non-polar orthorhombic (Pbcn) HfO2 with Al on 6.25% of the cation sites and compensating vacancies on 1.56% of the O sites, clamped to the polar phase's (001) plane at 0% biaxial strain, in its own lowest orientation, one quasi-random Hf30Al2O63 cell | HSE06 on r2SCAN+rVV10 geometries (remark: not checked against measurements) | energy of the highest filled state with respect to the polar Pca2_1 film's, with the anions as the alignment reference: -0.20 eV | conduction band minimum relative to that of the polar Pca21 film (aligned at the anions): -0.07 eV
antipolar Pbca-Hf0.5Zr0.5O2 with 6.25% of the host cations replaced by cerium, epitaxially strained to the (111) plane of the polar phase at -1% biaxial strain, in its own lowest-energy orientation, single Hf15Zr15Ce2O64 SQS | HSE06 on r2SCAN+rVV10 geometries (remark: not checked against measurements) | energy of the highest filled state with respect to the polar Pca2_1 film's, with the anions as the alignment reference: -0.13 eV | conduction band minimum relative to that of the polar Pca21 film (aligned at the anions): 0.04 eV
antipolar Pbca-Hf0.5Zr0.5O2 with 6.25% of the host cations replaced by titanium, epitaxially strained to the (001) plane of the polar phase at -2% biaxial strain, in its own lowest-energy orientation, single Hf15Zr15Ti2O64 SQS | HSE06 on r2SCAN+rVV10 geometries (remark: not checked against measurements) | energy of the highest filled state with respect to the polar Pca2_1 film's, with the anions as the alignment reference: -0.14 eV | conduction band minimum relative to that of the polar Pca21 film (aligned at the anions): -0.22 eV
non-polar orthorhombic (Pbcn) HfO2, clamped to the polar phase's (111) plane at +3% biaxial strain, in its own lowest orientation | HSE06 on r2SCAN+rVV10 geometries (remark: not checked against measurements) | energy of the highest filled state with respect to the polar Pca2_1 film's, with the anions as the alignment reference: -0.33 eV | conduction band minimum relative to that of the polar Pca21 film (aligned at the anions): 0.06 eV
monoclinic HfO2, space group P21/c, doped with calcium (3.12% of cation sites) and containing 1.56% compensating oxygen vacancies, epitaxially strained to the (001) plane of the polar phase at -2% biaxial strain, in its own lowest-energy orientation, single Hf31CaO63 SQS | HSE06 on r2SCAN+rVV10 geometries (remark: not checked against measurements) | energy of the highest filled state with respect to the polar Pca2_1 film's, with the anions as the alignment reference: -0.07 eV | conduction band minimum relative to that of the polar Pca21 film (aligned at the anions): 0.12 eV
monoclinic (P21/c) Hf0.5Zr0.5O2 with La on 6.25% of the cation sites and compensating vacancies on 1.56% of the O sites, clamped to the polar phase's (111) plane at +3% biaxial strain, in its own lowest orientation, one quasi-random Hf15Zr15La2O63 cell | HSE06 on r2SCAN+rVV10 geometries (remark: not checked against measurements) | energy of the highest filled state with respect to the polar Pca2_1 film's, with the anions as the alignment reference: -0.07 eV | conduction band minimum relative to that of the polar Pca21 film (aligned at the anions): -0.04 eV
Gd-doped tetragonal (P42/nmc) ZrO2 with Gd on 6.25% of cation sites and compensating vacancies on 1.56% of O sites, epitaxially strained to the (001) plane of the polar phase at +3% biaxial strain, in its own lowest-energy orientation, single Zr30Gd2O63 SQS | HSE06 on r2SCAN+rVV10 geometries (remark: not checked against measurements; the tetragonal cell is distorted, and is tetragonal only on average; 4f levels left out) | energy of the highest filled state with respect to the polar Pca2_1 film's, with the anions as the alignment reference: -0.10 eV | conduction band minimum relative to that of the polar Pca21 film (aligned at the anions): 0.60 eV
monoclinic ZrO2, space group P21/c, doped with strontium (3.12% of cation sites) and containing 1.56% compensating oxygen vacancies, epitaxially strained to the (001) plane of the polar phase at +2% biaxial strain, in its own lowest-energy orientation, single Zr31SrO63 SQS | HSE06 on r2SCAN+rVV10 geometries (remark: not checked against measurements) | energy of the highest filled state with respect to the polar Pca2_1 film's, with the anions as the alignment reference: 0.04 eV | conduction band minimum relative to that of the polar Pca21 film (aligned at the anions): 0.27 eV
Ca-doped antipolar orthorhombic Pbca Hf0.5Zr0.5O2 with 3.12% Ca on the cation sites and 1.56% charge-compensating O vacancies on the O sites, epitaxially strained to the (001) plane of the polar phase at 0% biaxial strain, in its own lowest-energy orientation, single Zr16Hf15CaO63 SQS | HSE06 on r2SCAN+rVV10 geometries (remark: not checked against measurements) | energy of the highest filled state with respect to the polar Pca2_1 film's, with the anions as the alignment reference: -0.11 eV | conduction band minimum relative to that of the polar Pca21 film (aligned at the anions): 0.21 eV
tetragonal (P42/nmc) HfO2 with uncompensated vacancies on 1.56% of the O sites, clamped to the polar phase's (111) plane at 0% biaxial strain, in its own lowest orientation, Hf32O63 cell | HSE06 on r2SCAN+rVV10 geometries (remark: not checked against measurements) | energy of the highest filled state with respect to the polar Pca2_1 film's, with the anions as the alignment reference: 0.17 eV | conduction band minimum relative to that of the polar Pca21 film (aligned at the anions): 0.04 eV
Sc-doped antipolar orthorhombic Pbca Hf0.5Zr0.5O2 with 6.25% Sc on the cation sites and 1.56% charge-compensating O vacancies on the O sites, epitaxially strained to the (111) plane of the polar phase at -2% biaxial strain, in its own lowest-energy orientation, single Hf15Zr15Sc2O63 SQS | HSE06 on r2SCAN+rVV10 geometries (remark: not checked against measurements) | energy of the highest filled state with respect to the polar Pca2_1 film's, with the anions as the alignment reference: -0.09 eV | conduction band minimum relative to that of the polar Pca21 film (aligned at the anions): -0.05 eV
Sc-doped antipolar orthorhombic Pbca ZrO2 with 6.25% Sc on the cation sites and 1.56% charge-compensating O vacancies on the O sites, epitaxially strained to the (001) plane of the polar phase at +2% biaxial strain, in its own lowest-energy orientation, single Zr30Sc2O63 SQS | HSE06 on r2SCAN+rVV10 geometries (remark: not checked against measurements) | energy of the highest filled state with respect to the polar Pca2_1 film's, with the anions as the alignment reference: -0.10 eV | conduction band minimum relative to that of the polar Pca21 film (aligned at the anions): 0.00 eV